compound & symmetry & case & observed & functional & remark & result \\
\hline
In-Ir compound InIr & Pm-3m & - & - & PW91 & - & V/N 17.2 Å3/atom \\
MoSSe & - & isolated sheet & - & GGA-PBEsol & - & minimum optical phonon frequency ω$_{min}$ at the Γ point (imaginary modes negative) 206.7 cm⁻¹ \\
zirconium titanium oxide (ZrTiO$_{4}$) & P2/c & - & - & PET-OMat-S (machine-learned potential) & - & V/N 13.2 Å3/atom \\
Ti-Cd-Pb compound Ti$_{2}$CdPb & Pmmm & - & - & WC & without LO-TO splitting & highest Γ-point phonon frequency 230 cm⁻¹ \\
scandium niobium oxide (ScNbO$_{4}$) & P-4m2 & at 4 GPa & - & GLLB-SC & - & hole effective mass (harmonic mean over directions) 1.590 m₀ \\
NaCl-type TlI & - & biaxially strained by +1% in the (001) plane & unstrained TlI (Cmcm): band gap 2.79 eV & DFT-LDA & - & calculated bandgap 2.05 eV \\
vanadium niobium tantalum oxide (VNb$_{2}$TaO$_{8}$) & P2/m & biaxially strained by -0.5% in the (100) plane & - & GGA-PBE & - & unit-cell parameter a 4.865 Å; c-axis length 9.642 Å; mass per unit volume 6.477 g cm⁻³; average nearest-neighbor distance ⟨d$_{NN}$⟩ 1.973 Å; out-of-plane strain ε$_{⊥}$ for the (100) orientation 0.597 % \\
Al$_{4}$Se$_{3}$S & P3m1 & - & - & PET-MAD-S 1.6+D3(BJ) (machine-learned potential) & - & c$_{44}$ 7.38 GPa \\